* C11H15CuCl2N2O2 (P1), at 1 GPa: HSE06+D3(BJ) theoretical Eg (direct) 1.527 eV, hole effective mass mh* harmonically averaged over directions 3.427 mₑ
* MnAu6Ag2 (C2/m), -1.2% biaxial strain in the (100) plane: r2SCAN total magnetic moment per atom 0.5 μ_B/atom
* Fe6Pd5Ni (Immm): PET-OMat-S (machine-learned potential) cell volume per atom 13 Å^3/atom
* As8SeS5 (C2/m): rev-vdW-DF2 (remark: doubtful: it relaxed to a cell whose proportions differ from the given one's by over 8%) cell volume per atom 21 Å^3/atom
* K2PdHg2Cl8 (C2/m), -1.5% biaxial strain in the (100) plane: sX-LDA theoretical Eg (direct) 3.345 eV
* NaLaZr2O6 (R3), -1.5% uniaxial strain along [1-100]: HSE06 average strain perpendicular to the loading direction 0.486 %
* KFeP (P4/nmm), at 1.5 GPa: r2SCAN cell volume per atom 23 Å^3/atom
* MgMoF6 (Fm-3m): r2SCAN cell volume per atom 15 Å^3/atom